Computed values

BiNbSeTe$_3$ (space group Pmn2$_1$, #31) | SCAN (remark: doubtful: it includes the strain energy of another functional's geometry) | ΔE<sub>mix</sub> vs. Pmn21 BiNbTe<sub>4</sub> and Pmn21 BiNbSe<sub>4</sub> 13.98 meV atom⁻¹